Within r2SCAN+rVV10, a top Y atom (originally bonded to 8 F) carrying 3 HCOO (the surface has 3 F fewer) on YF3(010) (surface area of 1.66 nm² per cell) (remark: a state may be metastable) is found to have a Bader charge of the Y atom of 2.41 e, a total Bader charge of the ligands of -2.33 e, an outward displacement of the Y atom of 0.04 Å, a length of the Y atom's shortest bond to the surface of 2.27 Å and a number of the Y atom's remaining bonds to the surface of 6.